| Formula | System | Functional | Remark | Result |
|---|---|---|---|---|
| bare Mo(110) | reaction [C2H5S]* + MoO2Cl2 → Cl* + [C2H5S]MoO2Cl* at a full inhibitor layer of ethanethiol (bound by EtSH → C2H5S* + ½ H2; 5.9 per nm²), 1.54 nm² cell, gas at 10 Pa | transition-state theory on r2SCAN+rVV10 | not checked against measurements; from a constrained structure, not a true saddle; its electronic state is in doubt; the adsorbed precursor is ionized, so this holds only at about one per cell; the top may be a constrained point on the way into the layer; with estimated vibrations | log10 of the prefactor of the reaction from the adsorbed state in s⁻¹ (400 °C) 11.8; log10 of the rate constant of the reaction from the adsorbed state in s⁻¹ (400 °C) 1.2 |
| amorphous HfO₂ surface with an OH density of 6.7 nm⁻² | reaction APTES → C9H22NO3Si* + H* (by N-H scission; APTES = (3-aminopropyl)triethoxysilane), surface cell area 1.19 nm², p = 10 Pa | transition-state theory on r2SCAN+rVV10 | this method missed its lab check on sticking probabilities; a higher saddle may lie on the way; an unconfirmed saddle; one patch of a glass that a learned potential made; with estimated vibrations | log10 of the prefactor of the reaction from the adsorbed state in s⁻¹ (250 °C) 10.7; log10 of the rate constant of the reaction from the adsorbed state in s⁻¹ (250 °C) -1.1 |